First-principles data

Cu2Ni3Sn2 (space group C2/m), at 9 GPa
functional: HSE12s
calculated E_gap: 0.00 eV

ZrPbSe₃ (space group Amm2, no. 38)
functional: RPA@r2SCAN
enthalpy of formation: -0.93 eV per atom

FeCrB₄ (space group P6/mmm, no. 191)
functional: PBEsol
c13: 165.0 GPa
c33: 362.0 GPa
c44: 137.3 GPa
largest local magnetic moment (spin contribution): 1.252 Bohr magnetons
Poisson's ratio (Hill): 0.266
polycrystalline longitudinal sound velocity: 9.110 km s⁻¹

NiCo (space group R-3m, no. 166)
functional: PBEsol
V/N: 10.4 Å³/atom